First-principles data

Ni2Ir [Cmcm] / r²SCAN / net magnetic moment μ: 0.65 Bohr magnetons per atom
NaLi₂BeF₆ (sodium lithium beryllium fluoride) [C2/c] / r²SCAN / net magnetic moment μ: 0.10 Bohr magnetons per atom